First-principles data

With optB88-vdW//r2SCAN+rVV10, we obtain for the reaction O-H* + Si(nBu)(OH)3 → O-Si(nBu)(OH)2* + H2O (Si(nBu)(OH)3 = butyltrihydroxysilane) on amorphous SiO2 film surface with an areal OH density of 4.1/nm² (1.45 nm² cell) (remark: r2SCAN+rVV10 missed its lab check on barriers; one patch of a glass that a learned potential made; the slab has a lower form) an activation barrier (from the adsorbed state) of 1.33 eV and a transition-state energy (relative to the separated reactants) of -0.27 eV. Calculations on an In atom (bonded to 6 O at 2.06 to 2.27 Å) in amorphous In-Ga-Zn oxide (In:Ga:Zn = 3:2:1) (defect-free, quenched sample 2) with r²SCAN (remark: such values missed their lab check, which had only other elements; a learned potential made the glass; the sign means little, as η is near 1) yield a quadrupole coupling C_Q of ¹¹⁵In of -236 MHz and a field-gradient asymmetry η of 0.90. Calculations on an Au_Zn center in wurtzite ZnO [P6_3mc] (charge +2, spin 1/2, about Cs symmetry, nucleus: Zn with 4 O at 1.94 to 2.01 Å, 2.01 Å from the atom with the most spin, mean of 2 alike) with r2SCAN on HSE06 geometries yield a quadrupole coupling eQVzz/h of ⁶⁷Zn of 13.1 MHz and a net spin on the atom (in its Voronoi cell) of 0.014 electrons. With r²SCAN, we obtain for C11b TaNi2 (r2SCAN structure) (remark: the lattice has imaginary phonons at 295 K in one or more functionals) a mean Fermi velocity of 4.98 ×10⁵ m/s. With r2SCAN+rVV10, we obtain for Y-doped monoclinic ZrO2 (P21/c) with 6.25% of cation sites doped, charge-compensating O vacancies on 1.56% of O sites and uncompensated O vacancies on a further 1.56% (stress-free, one quasi-random Zr30Y2O62 cell) a mean Born effective charge of Y of 3.96 e, a mean Born effective charge of Zr of 5.21 e and a mean Born effective charge of O of -2.65 e. With r²SCAN, we obtain for a Zn atom (with a share of the trapped electrons; neighbours O at 2.08, 2.15, 2.22 and 2.23 Å; nearest metal In at 2.56 Å; 4.61 Å from the defect) at interstitial H (charge -1; as a hydroxyl; nearest metals Ga at 2.3 Å, In at 2.4 Å, Ga at 2.4 Å, Ga at 2.6 Å and In at 3.0 Å) in InGaZnO4 in the amorphous phase (remark: not checked against measurements; a learned potential made the glass; metals trap two of the electrons, and in HSE06 such forms are almost never as stable as charge +1; includes a lasting rearrangement of the glass; without the cell's charged background, about 0.2 eV higher per unit of positive charge; with the core hole its sign may differ) an initial-state Zn 1s binding-energy shift (relative to its element's mean in the defect-free film) of 0.72 eV and an initial-state Zn 1s binding-energy shift (relative to the same atom without the defect) of 0.69 eV. With rev-vdW-DF2 with HSE06 band edges, we obtain for a W_Si center in zinc-blende Ge0.5Si0.5 (with the pure elements as reservoirs) (remark: not checked against measurements) a formation energy with Fermi level in mid gap of 3.88 eV and a most stable charge with Fermi level in mid gap of 0.00 e. With LAK on r2SCAN geometries, we obtain for an O atom (bonded to 3 Ga; 2.38 Å from the defect) (the higher in coupling of 2 such) at interstitial H (charge -1; as a hydroxyl; nearest metals Ga at 2.4 Å, Zn at 2.4 Å, Ga at 2.7 Å, Ga at 2.8 Å and Ga at 2.8 Å) in amorphous Ga-Zn oxide (Ga:Zn = 1:1) (remark: such values missed their lab check; a learned potential made the glass; metals trap two of the electrons, and in HSE06 such forms are almost never as stable as charge +1; includes a lasting rearrangement of the glass) a quadrupole coupling C_Q of ¹⁷O of 5.50 MHz. Calculations on an O_i center in hexagonal GaN (in its lowest form at each charge) with r²SCAN (remark: not checked against measurements) yield a relaxation volume (charge -2, Fermi level at the valence band top) of 10.6 Å³, a relaxation volume (charge -2, Fermi level at the conduction band bottom) of -0.8 Å³, a slope of the formation energy with tensile biaxial strain in the (001) plane (charge -2, Fermi level at the valence band top) of -125 meV/% and a slope of the formation energy with tensile strain under uniaxial stress along [100] (charge -2, Fermi level at the valence band top) of -42 meV/%. Calculations on gaseous ZrCl2(NH2) (name: amidodichlorozirconium) with B2GP-PLYP-D3(BJ)//ωB97X-D3(BJ) (remark: not checked against measurements) yield a vertical ionization energy of 7.25 eV, an adiabatic ionization energy of 7.11 eV, a vertical electron affinity of 0.78 eV, an adiabatic electron affinity of 0.91 eV and an anion vertical detachment energy of 1.12 eV. Calculations on a surface Si atom (bonded to 3 Co and 2 Si, and to Cl and Zr of the adsorbate; level with the adsorbate-free surface's top heavy atom; one of 2 alike) beside intact adsorbed ZrCl4 on CoSi2(111) (bare, Si-Co-Si termination) (coverage 0.91 per nm²) with PBEsol ΔSCF on r2SCAN+rVV10 geometries (remark: its lab check passed, but had no case like this; at best metastable, as a reacted form is lower) yield a core-level Si 2p3/2 binding energy (from the Fermi level, calibrated to one measured line) of 99.62 eV and a core-level Si 2p3/2 binding-energy shift (relative to the substrate's own line) of 0.04 eV. Calculations on gaseous InMe(SiMe3)⁺ (singlet, cation of: methyl(trimethylsilyl)indium) with ωB97X-D3(BJ) yield a Hirshfeld charge on the In atom of 0.74 e, a Hirshfeld charge on the methyl ligand of -0.05 e and a Hirshfeld charge on the trimethylsilyl ligand of 0.31 e. With r²SCAN, we obtain for an O atom (bonded to 2 In and 2 Zn; 3.76 Å from the defect) at interstitial H (charge +1; as a hydroxyl; nearest metals Ga at 2.4 Å, Zn at 2.5 Å, Zn at 2.6 Å, Zn at 2.8 Å and Ga at 2.9 Å) in amorphous multicomponent oxide with In, Ga and Zn cations in a mole ratio of 1:1:2 (remark: not checked against measurements; a learned potential made the glass; without the cell's charged background, about 0.2 eV higher per unit of positive charge; with the core hole its sign may differ) an initial-state O 1s binding-energy shift (relative to its element's mean in the defect-free film) of -0.06 eV and an initial-state O 1s binding-energy shift (relative to the same atom without the defect) of 0.03 eV. Calculations on the gas-phase ion-pair formation e⁻ + GeMe(OH)3 → Ge(OH)3⁻ + CH3⁺ + e⁻ with r2SCAN-D4//ωB97X-D3(BJ) (remark: not checked against measurements) yield a thermochemical threshold energy at 0 K of 10.97 eV. With r²SCAN, we obtain for an H atom (neighbours Zn at 1.72 Å (which has 3 O), In at 1.90 Å (4 O); nearest O at 2.67 and 2.91 Å) at an O vacancy holding one H (charge +1; as H on metal; the missing O was bonded to 1 In and 2 Ga; nearest metals Zn at 2.0 Å, In at 2.3 Å, Ga at 2.7 Å, Ga at 3.1 Å and Ga at 3.4 Å) in amorphous multicomponent oxide with In, Ga and Zn cations in a mole ratio of 1:4:1 (remark: such values missed their lab check, which had only other elements; a learned potential made the glass; includes a lasting rearrangement of the glass) a quadrupole coupling C_Q of ²H of 0.051 MHz and a field-gradient asymmetry η of 0.46. With HSE06 on r2SCAN geometries, we obtain for an O atom (bonded to 2 In and 2 Ga; 3.14 Å from the defect) at an O vacancy (charge 0; the missing O was bonded to 2 In and 1 Ga; nearest metals In at 1.5 Å, In at 1.8 Å, Ga at 1.9 Å, Ga at 3.5 Å and In at 3.6 Å) in amorphous In-Ga-O with In:Ga = 2:1 (remark: such values missed their lab check; a learned potential made the glass; the sign means little, as η is near 1) a quadrupole coupling C_Q of ¹⁷O of 3.09 MHz. With r2SCAN+rVV10, we obtain for one H2 molecule in Ga2O3 glass (at one cell's lowest site, centred 2.41 Å from the nearest atom of the undisturbed glass, closest contact H to O 2.16 Å, at rest) (remark: a learned potential made the glass; for the intact gas, which may also react with the glass) a harmonic wavenumber of the guest with the glass held still (highest mode) of 4300 cm-1, a harmonic wavenumber of the guest with the glass held still (2nd highest mode) of 570 cm-1, a harmonic wavenumber of the guest with the glass held still (3rd highest mode) of 470 cm-1, a harmonic wavenumber of the guest with the glass held still (4th highest mode) of 450 cm-1, a harmonic wavenumber of the guest with the glass held still (5th highest mode) of 410 cm-1 and a harmonic wavenumber of the guest with the glass held still (6th highest mode) of 340 cm-1. With harmonic transition-state theory on RPBE//rev-vdW-DF2, we obtain for the reaction Ru(EtCp)2* → Ru(cyclo[C(CHCH3)CHCHCHCH])(EtCp)* + H* on Ru(0001) precovered with 0.6 (EtCp) per nm² (1.59 nm² cell) (remark: any barrier to entering the layer is left out; may be too fast, as any rise to the separated fragments isn't counted) a log10 of the reaction probability per collision from the gas (300 °C, if the layer doesn't block it) of -17.8. Calculations on wurtzite ZnO with Mg on 8.33% of the cation sites (stress-free, one quasi-random Zn44Mg4O48 cell, single domain) with r2SCAN+rVV10 (remark: not checked against measurements) yield a piezoelectric constant e33 of 1.35 C/m², a piezoelectric constant e31 of -0.67 C/m², a piezoelectric constant e15 of -0.52 C/m² and a piezoelectric constant e31,f of a clamped film of -1.39 C/m². With ωB97M-V//ωB97X-D3(BJ), we obtain for the gas-phase dissociation CdCl⁺ → Cd⁺ + Cl (remark: not checked against measurements) a dissociation energy at 0 K of 2.26 eV. With r2SCAN+rVV10, we obtain for wurtzite AlN with Y on 33.3% of the cation sites ((0001) film at +2% biaxial strain, one quasi-random Al32Y16N48 cell) (remark: this method missed its lab check) an optical permittivity perpendicular to c of 5.20 and an optical permittivity along c of 5.28. With scalar-relativistic PBE0, we obtain for an isolated pair of neutral He and Hf atoms (lowest electronic state found, classical scattering by the repulsive part of the potential, by centre-of-mass energy) (remark: not checked against measurements) a momentum-transfer cross section (at 100 eV) of 1.72 Å², a momentum-transfer cross section (at 300 eV) of 0.888 Å², a momentum-transfer cross section (at 1000 eV) of 0.381 Å² and a momentum-transfer cross section (at 3000 eV) of 0.154 Å². With ωB97X-D3(BJ), we obtain for gaseous AlMe2(PH3)⁺ (singlet, cation of: dimethyl(phosphine)aluminium) a Al-C distance (center to ligand) of 1.917 Å, a Al-P distance of 2.488 Å, a C-Al-C angle of 144 degrees and a C-Al-P angle of 108 degrees. Calculations on a Ni_Al center in RhAl [Pm-3m] with RPBE (remark: not checked against measurements; it's magnetic in only some functionals) yield a formation energy relative to that of Ni's most stable site (extreme Rh-rich limit, where a native defect costs no energy) of 0.00 eV, a formation energy relative to that of Ni's most stable site (extreme Al-rich limit, where a native defect costs no energy) of 1.88 eV and a formation energy relative to that of Ni's most stable site (chemical potentials midway between their two extremes) of 0.37 eV.